Computed values

* SrBe13 intermetallic (Fm-3c): DFT-r2SCAN ρ 2.41 g/cm³, energy above the convex hull of competing phases -55 meV atom⁻¹, cohesive energy per atom 3.71 eV/atom, electronic DOS g(E_F) 0.11 per eV per atom [measured: density = 2.378 g/cm³ (X-ray density)]
* tantalum rhenium boride Ta2ReB2 (P4/mbm): DFT-r2SCAN net spin moment 0.00 μB per atom
* BiAl2Se4 (P4/nnc): phonons at Γ and the response to a field (r²SCAN+rVV10) AMSET input static dielectric constant ε_0 14.4, effective phonon energy for polar optical scattering 23 meV
* yttrium gold germanide Y4Au3Ge (Pmm2): r²SCAN, from the Fermi surface direction-averaged plasma frequency 2.97 eV
* Pd4Cu3Al2 intermetallic (P-3m1), (01-12) slab: DFT-r2SCAN work function 4.61 eV
* Bi2O6S (C2/c): DFT-r2SCAN lattice thermal conductivity along the a axis at 300 K from the Boltzmann transport equation with r2SCAN 0.96 W/(m·K), lattice thermal conductivity along the b axis at 300 K (BTE, r2SCAN) 1.24 W/(m·K), lattice thermal conductivity along [001] at 300 K obtained by solving the BTE with r2SCAN force constants 1.73 W/(m·K), MFP below which phonons contribute 50% of κ_lat at 300 K (r²SCAN, BTE) 2.2 nm, isotope-pure κ_ph at T = 300 K, averaged over directions (BTE, r2SCAN) 1.29 W/(m·K), proportion of heat-carrying phonon scattering due to four-phonon interactions in an r2SCAN BTE calculation at 300 K 16.9 %
* palladium cadmium boride Pd6Cd2B (Fm-3m): phonons alone in r²SCAN, at 300 K conduction-electron mean free path at 300 K calculated with r2SCAN plus any correction for spin-orbit interaction 27.0 nm, electron-phonon resistivity ρ_e-ph at T = 300 K 6.34 μΩ-cm
* LaNi4Zn8 (I4/mmm): DFT-r2SCAN B_0 117 GPa
* Ba4Sr8Ca intermetallic (R-3m): r²SCAN+rVV10 net spin moment 0.00 μB per atom
* LiLuSTe (P3m1), temperature: 300: Boltzmann equation in the hybrid HSE06 average lattice thermal conductivity at 300 K from the Boltzmann transport equation (HSE06) 8.48 W/(m·K), lowest principal lattice thermal conductivity (LTC) at 300 K from an HSE06 phonon BTE calculation 3.52 W/(m·K), lattice thermal conductivity anisotropy ratio κ_max/κ_min at 300 K (BTE, HSE06) 3.11, mean frequency-normalised phonon linewidth at 300 K from HSE06 Boltzmann transport 1.34 %
* Ca3Ag2Sn3 intermetallic (Cmcm): DFT-r2SCAN volume 26.2 Å3/atom
* MgNiO9Ti3Zn (P3): r²SCAN+U (remark: without scattering by spins) r2SCAN+U phonon thermal conductivity in the a direction at 300 K from Boltzmann transport theory 5.53 W/(m·K), b-axis κ_L at 300 K from the phonon BTE with r2SCAN+U 5.53 W/(m·K), κ_L along c at 300 K (r2SCAN+U, phonon BTE) 6.33 W/(m·K), largest eigenvalue of κ_lat (r2SCAN+U, phonon BTE, T = 300 K) 6.33 W/(m·K), r2SCAN+U BTE mean phonon thermal conductivity at 300 K neglecting phonon-isotope scattering 5.84 W/(m·K)
* yttrium gold oxide Y3AuO (Cmcm), (041) slab: r²SCAN+rVV10 work function 3.32 eV
* α-Sb2Te3: r²SCAN+rVV10 lattice thermal conductivity along the most conductive direction at 300 K (dispersion-corrected r2SCAN) 2.0 W/(m·K)
* AuSCl (P-1): HSE06+D3 ΔE_f -0.15 eV/atom
* copper manganese sulfide CuMn2S4 (Fd-3m), (311) slab: DFT-r2SCAN surface formation energy 0.62 J/m²
* Sr3Al2Ge2 (Immm): DFT-r2SCAN volume 28.3 Å3/atom
* As2BaGa2O7 (R32): DFT-r2SCAN ρ 4.31 g/cm³, energy above the convex hull of competing phases 0 meV atom⁻¹, cohesive energy per atom 4.80 eV/atom
* barium lanthanum platinum oxide BaLa2PtO5 (P4/mbm), temperature: 300: DFT-PBEsol phonon contribution to the thermal conductivity along c at 300 K (Peierls–Boltzmann equation, GGA-PBEsol) 2.45 W/(m·K)
* NaZn3Ga2 (P6/mmm): DFT-r2SCAN volume 17.9 Å3/atom
* vanadium gallium carbide V3GaC (Cmcm): DFT-r2SCAN ρ(300 K) for 8 nm × 8 nm wire from r2SCAN 70.3 μΩ-cm
* AgIn2PSe2 (I-4m2): Boltzmann equation in r²SCAN+rVV10 Wigner coherence term as a fraction of the total lattice thermal conductivity at 300 K (r2SCAN, Boltzmann transport) 8.41 %, lattice thermal conductivity anisotropy ratio κ_max/κ_min at 300 K (BTE, r2SCAN) 2.71, lattice thermal conductivity along the least conductive direction at 300 K (BTE, r2SCAN) 0.57 W/(m·K), mean fractional phonon linewidth at T = 300 K from r²SCAN Boltzmann transport calculations 4.87 %, mean κ_lat at T = 300 K obtained by solving the phonon Boltzmann equation with r2SCAN force constants 1.21 W/(m·K)
* Gd3O7Sb (Cmcm): DFT-HSE06 calculated band-gap energy 4.63 eV
* full-Heusler InNi2Ti: DFT-r2SCAN r2SCAN electron-phonon resistivity at 300 K in the lowest-resistivity direction, including any SOC correction 55.53 μΩ-cm
* pyrochlore Lu2O7Ti2, bands: hse06, direction: fastest, kelvin: 300, field: 300, length: 50, mass: 1.75: ensemble Monte Carlo (on r²SCAN's valleys corrected by HSE06, with an input set by hand) (remark: with an input chosen by hand, with imaginary phonons left out) electron mobility parallel to the electric field (Monte Carlo) 11 cm² V⁻¹ s⁻¹
* thallium gold oxide Tl3AuO6 (P-1): r²SCANh calculated band-gap energy 0.45 eV
* lithium zinc gallium sulfide LiZn3GaS5 (P1): r²SCAN+rVV10 net spin moment 0.00 μB per atom
* magnesium zinc vanadium oxide Mg14ZnVO16 (P4/mmm): r²SCAN+U elastic shear modulus 129 GPa, modulus of elasticity in tension 309 GPa
* D03 AlFe3(110) surface: DFT-r2SCAN work function 4.75 eV
* P2Se6Sn (R3): phonons at Γ and the response to a field (r²SCAN+rVV10) AMSET input static dielectric constant ε_0 12.0, effective phonon energy for polar optical scattering 19 meV
* Zr3Ga5 intermetallic (Cmcm), (111) slab: DFT-r2SCAN surface formation energy 1.40 J/m²
* B2 LiMg (Pm-3m): DFT-r2SCAN ΔE_f -0.05 eV/atom